When p-type transport in LiInRh4O8 (#216) is calculated with r²SCAN + SOC (remark: The undoped crystal's own electrons and holes change the coefficient by 10 μV/K or more up to 10¹⁸ per cm³ at 600 K and up to 10²⁰ at 900 K, and the second set's often at heavier doping and lower temperature too. Those values, of which some even have their sign reversed, hang on the gap, and on giving electrons and holes the same relaxation time. r2SCAN usually makes a gap too narrow. HSE06 gives these bands a gap of 2.36 eV), the Seebeck coefficient at 600 K (doping 1e+18 per cm³) is 794 μV/K, the Seebeck coefficient at 600 K (doping 1e+19 per cm³) is 660 μV/K, the Seebeck coefficient at 600 K (doping 1e+20 per cm³) is 463 μV/K and the Seebeck coefficient at 600 K (doping 1e+21 per cm³) is 267 μV/K.